compound, space group, case, theory, share of the lattice thermal conductivity that is tunnelling between modes at 300 K by the Boltzmann equation in a learned potential [%], share of the heat-carrying phonons' scattering that is by four-phonon collisions at 300 K by the Boltzmann equation in a learned potential [%], free path beyond which half of the heat is carried at 300 K by the Boltzmann equation in a learned potential [nm], lattice thermal conductivity along a at 300 K by the Boltzmann equation in a learned potential [W/(m K)], lattice thermal conductivity along b at 300 K by the Boltzmann equation in a learned potential [W/(m K)], lattice thermal conductivity along c at 300 K by the Boltzmann equation in a learned potential [W/(m K)], experiment
Mg3Zn3As4, I213, temperature: 300, "Boltzmann equation in PET-MAD, on a structure that the potential relaxed and DFT didn't", 18.47, 5.3, 50.9, 2.00, 2.00, 2.00, -
cubic Cs8SnSb4, #227, temperature: 300, "Boltzmann equation in PET-MAD, on a structure that the potential relaxed and DFT didn't", 20.00, 7.0, 29.2, 0.38, 0.38, 0.38, -
rhombohedral Co2Sn3Se3, #148, temperature: 300, "Boltzmann equation in PET-MAD, on a structure that the potential relaxed and DFT didn't", 2.96, 2.3, 135.4, 6.40, 6.40, 7.20, -
PtSe2, P-3m1, temperature: 300, "Boltzmann equation in PET-MAD, on a structure that the potential relaxed and DFT didn't", 0.11, 4.5, 106.2, 52.17, 52.17, 2.56, -
ScSI, Pmmn, temperature: 300, "Boltzmann equation in PET-MAD, on a structure that the potential relaxed and DFT didn't", 2.00, 13.0, 22.3, 8.51, 5.05, 0.24, -
monoclinic Y2Mo3O12, #14, temperature: 300, "Boltzmann equation in PET-MAD, on a structure that the potential relaxed and DFT didn't", 33.00, 5.0, 22.0, 2.12, 1.76, 1.43, -
tetragonal Mg2OsO6, #136, "temperature: 300, grain: 50", "Boltzmann equation in PET-MAD, on a structure that the potential relaxed and DFT didn't", 4.89, 3.6, 44.0, 11.38, 11.38, 9.13, -
orthorhombic NaCuO2, #63, temperature: 300, "Boltzmann equation in PET-MAD, on a structure that the potential relaxed and DFT didn't", 2.91, 16.2, 14.8, 29.69, 3.50, 4.34, -
cubic NiO2, #227, "temperature: 300, grain: 50", "Boltzmann equation in PET-MAD, on a structure that the potential relaxed and DFT didn't", 1.00, 2.0, 224.7, 97.73, 97.73, 97.73, -
trigonal NaNbVCo2As3, #156, temperature: 300, "Boltzmann equation in PET-MAD, on a structure that the potential relaxed and DFT didn't", 1.85, 6.0, 22.8, 8.68, 8.68, 1.15, -
orthorhombic ZrSn3O8, #71, temperature: 300, "Boltzmann equation in PET-MAD, on a structure that the potential relaxed and DFT didn't", 2.00, 4.0, 61.3, 24.01, 24.25, 36.90, -
tetragonal SiO2, #122, temperature: 300, "Boltzmann equation in PET-MAD, on a structure that the potential relaxed and DFT didn't", 4.43, 23.2, 12.3, 13.14, 13.14, 10.99, "SiO2 (quartz, P3121): thermal conductivity = 13 W/(m K) (single crystal, along c, approximate value); SiO2 (α-quartz, P3121): thermal conductivity = 6.5 W/(m K) (single crystal, in the basal plane)"
CuHgZnGaTe4, Pc, temperature: 300, "Boltzmann equation in PET-MAD, on a structure that the potential relaxed and DFT didn't", 3.19, 16.0, 131.5, 2.92, 2.46, 2.75, -
orthorhombic FeTaO4, #65, "temperature: 300, grain: 20", "Boltzmann equation in PET-OMat, on a structure that the potential relaxed and DFT didn't", 3.11, 9.9, 17.1, 11.27, 5.69, 20.06, -
rhombohedral LaLuO3, #148, temperature: 300, "Boltzmann equation in PET-MAD, on a structure that the potential relaxed and DFT didn't", 6.00, 3.0, 55.9, 6.41, 6.41, 5.31, -
trigonal Ca2SF2, #164, temperature: 300, "Boltzmann equation in PET-MAD, on a structure that the potential relaxed and DFT didn't", 13.68, 10.0, 12.7, 5.38, 5.38, 6.35, -
tetragonal Pt2SeS, #115, temperature: 300, "Boltzmann equation in PET-MAD, on a structure that the potential relaxed and DFT didn't", 0.04, 7.2, 207.3, 50.82, 50.82, 39.20, -
Ba3ScAs3, Cmce, temperature: 300, "Boltzmann equation in PET-MAD, on a structure that the potential relaxed and DFT didn't", 21.39, 7.2, 20.9, 0.84, 0.83, 1.00, -
LiMg2AlS4, I-4, temperature: 300, "Boltzmann equation in PET-MAD, on a structure that the potential relaxed and DFT didn't", 0.57, 8.2, 103.8, 20.40, 20.40, 17.84, -
SrLaBi3Si3O13, P63, temperature: 300, "Boltzmann equation in PET-MAD, on a structure that the potential relaxed and DFT didn't", 50.78, 10.5, 7.9, 0.90, 0.90, 1.18, -
rhombohedral NaLiAg6Ni2Pd2O12, #146, temperature: 300, "Boltzmann equation in PET-MAD, on a structure that the potential relaxed and DFT didn't", 4.31, 17.0, 31.5, 7.86, 7.86, 9.86, -
rhombohedral ZnGaSbTe, #160, temperature: 300, "Boltzmann equation in PET-MAD, on a structure that the potential relaxed and DFT didn't", 0.61, 13.7, 203.0, 18.28, 18.28, 18.59, -
tetragonal SnGeSe4, #91, temperature: 300, "Boltzmann equation in PET-MAD, on a structure that the potential relaxed and DFT didn't", 13.00, 4.0, 47.8, 2.07, 2.07, 2.25, -
ZrW2N4, Pbcn, temperature: 300, "Boltzmann equation in PET-MAD, on a structure that the potential relaxed and DFT didn't", 0.83, 5.2, 56.3, 9.59, 25.64, 30.56, -